When a Si vacancy near the SiO2/relaxed Si0.25Ge0.75(001) interface (0.2 Å into the amorphous SiO2 from interface 1, at a site bonded to 2 O + 2 Si, Fermi level at the VBM of Si0.25Ge0.75, against Si) is calculated with DFT (r2SCAN) (remark: one site in one model; the defect moves or rebonds away from this site; includes a wider rearrangement of the stack; not converged with the cell's size; not checked against measurements), the E_form(q = -2) is 2.83 eV. When cyclo[C(CH3)CH(SiI)CHCHCH] adsorbed on Sc/Si-terminated ScSi(010) (axes c < a < b) is calculated with optB88-vdW//rev-vdW-DF2 (remark: the same calculation in rev-vdW-DF2 missed its lab check; an adsorbate has partly split; some starts fell apart, so it may be short-lived), the formation energy with CH4(g), SiH4(g), HI(g) and H2(g) as reference species is 4.43 eV. When SiHI2 adsorbed on Si-terminated MnP-type RhSi(011) (axes b < a < c) precovered with 4.4 PF3 per nm² (1.58 nm² cell) is calculated with optB88-vdW//rev-vdW-DF2 (remark: the same calculation in rev-vdW-DF2 missed its lab check on clean surfaces), the energy of formation from HI(g), SiH4(g) and H2(g) is -1.69 eV. When SiHCl2 on Si-terminated NiSi2(111) with 1.7 preadsorbed PF3 per nm² (1.15 nm² cell) is calculated with optB88-vdW//rev-vdW-DF2 (remark: the same calculation in rev-vdW-DF2 missed its lab check on clean surfaces; an adsorbed state may be short-lived), the energy of formation from HCl(g), SiH4(g) and H2(g) is -2.72 eV and the change in adsorption energy relative to the clean surface (positive = weaker binding) is -0.18 eV.